| compound | space group | theory | remark | formation energy [eV per atom] |
|---|---|---|---|---|
| tetragonal Sn4CuPd | #123 | r2SCAN | - | -0.1 |
| tetragonal Cd2ZnRh4Fe | #123 | MACE-MPA-0 (machine-learned potential) | not the ground state | -0.1 |
| tetragonal LaKBr4 | #123 | r2SCAN | - | -2.3 |
| hexagonal PtCo3 | #187 | RPA@PBEsol | doubtful: it includes the strain energy of another functional's geometry | 0.0 |